Simulation summary

NbTi4C4 [I4/m] was studied in r2SCAN, where its rms atomic displacement of titanium per Cartesian direction at 0 K equals 0.036 Å, its rms atomic displacement of niobium per Cartesian direction at 0 K equals 0.034 Å and its rms atomic displacement of carbon per Cartesian direction at 0 K equals 0.051 Å.

Within r2SCAN, Mg2BaO3 [Immm] is found to have an rms atomic displacement of barium per Cartesian direction at 0 K of 0.037 Å, an rms atomic displacement of magnesium per Cartesian direction at 0 K of 0.048 Å and an rms atomic displacement of oxygen per Cartesian direction at 0 K of 0.057 Å.

KSbCl6 [C2/c] was studied in r²SCAN+rVV10, where its rms atomic displacement of potassium per Cartesian direction at 0 K equals 0.071 Å, its rms atomic displacement of antimony per Cartesian direction at 0 K equals 0.045 Å and its rms atomic displacement of chlorine per Cartesian direction at 0 K equals 0.070 Å.

Within r2SCAN, CoCa6N5 [P63/mcm] is found to have an rms atomic displacement of calcium per Cartesian direction at 0 K of 0.049 Å, an rms atomic displacement of cobalt per Cartesian direction at 0 K of 0.040 Å and an rms atomic displacement of nitrogen per Cartesian direction at 0 K of 0.063 Å.

Y4C3 [I-43d] was studied in r2SCAN, where its rms atomic displacement of yttrium per Cartesian direction at 0 K equals 0.038 Å and its rms atomic displacement of carbon per Cartesian direction at 0 K equals 0.068 Å.

Within r²SCAN+rVV10, pentahydrite (MgSO4·5H2O) is found to have an rms atomic displacement of magnesium per Cartesian direction at 0 K of 0.056 Å, an rms atomic displacement of hydrogen per Cartesian direction at 0 K of 0.145 Å, an rms atomic displacement of sulfur per Cartesian direction at 0 K of 0.045 Å and an rms atomic displacement of oxygen per Cartesian direction at 0 K of 0.071 Å.

TaCuS3 [Pnma] was studied in r2SCAN, where its rms atomic displacement of copper per Cartesian direction at 0 K equals 0.047 Å, its rms atomic displacement of tantalum per Cartesian direction at 0 K equals 0.032 Å and its rms atomic displacement of sulfur per Cartesian direction at 0 K equals 0.048 Å.

Within r²SCAN+rVV10, CdRbBr3 [Pnma] is found to have an rms atomic displacement of rubidium per Cartesian direction at 0 K of 0.056 Å, an rms atomic displacement of cadmium per Cartesian direction at 0 K of 0.047 Å and an rms atomic displacement of bromine per Cartesian direction at 0 K of 0.052 Å.

Within r2SCAN, La2O3 [R-3c] is found to have an rms atomic displacement of lanthanum per Cartesian direction at 0 K of 0.034 Å and an rms atomic displacement of oxygen per Cartesian direction at 0 K of 0.063 Å.

K4PtAs2 [R-3m] was studied in r²SCAN+rVV10, where its rms atomic displacement of potassium per Cartesian direction at 0 K equals 0.070 Å, its rms atomic displacement of platinum per Cartesian direction at 0 K equals 0.041 Å and its rms atomic displacement of arsenic per Cartesian direction at 0 K equals 0.054 Å.

La4N2Se3 [C2/c] was studied in r²SCAN+rVV10, where its rms atomic displacement of lanthanum per Cartesian direction at 0 K equals 0.035 Å, its rms atomic displacement of nitrogen per Cartesian direction at 0 K equals 0.059 Å and its rms atomic displacement of selenium per Cartesian direction at 0 K equals 0.044 Å.

TmSeO3F [P21/c] was studied in r2SCAN, where its rms atomic displacement of thulium per Cartesian direction at 0 K equals 0.031 Å, its rms atomic displacement of selenium per Cartesian direction at 0 K equals 0.036 Å, its rms atomic displacement of oxygen per Cartesian direction at 0 K equals 0.059 Å and its rms atomic displacement of fluorine per Cartesian direction at 0 K equals 0.061 Å.

Y5N [R-3m] was studied in r2SCAN, where its rms atomic displacement of yttrium per Cartesian direction at 0 K equals 0.042 Å and its rms atomic displacement of nitrogen per Cartesian direction at 0 K equals 0.062 Å.

Within r2SCAN, Ti2In2O7 [C2/m] is found to have an rms atomic displacement of indium per Cartesian direction at 0 K of 0.034 Å, an rms atomic displacement of titanium per Cartesian direction at 0 K of 0.038 Å and an rms atomic displacement of oxygen per Cartesian direction at 0 K of 0.061 Å.

orthorhombic LaTiO3 [Pnma] was studied in r²SCAN+U, where its rms atomic displacement of lanthanum per Cartesian direction at 0 K equals 0.034 Å, its rms atomic displacement of titanium per Cartesian direction at 0 K equals 0.037 Å and its rms atomic displacement of oxygen per Cartesian direction at 0 K equals 0.058 Å.

Mn3Al10 [P63/mmc] was studied in r2SCAN, where its rms atomic displacement of manganese per Cartesian direction at 0 K equals 0.039 Å and its rms atomic displacement of aluminum per Cartesian direction at 0 K equals 0.053 Å.